Calculated properties

We ran DFT (LDA) on TiPtZn (space group P4mm, tetragonal) and found that its density of states within about 0.2 eV of the Fermi energy is 0.830 states/eV per atom.
When InSi (space group Cmcm, orthorhombic) is calculated with GAM, the calculated bandgap energy is 0.00 eV.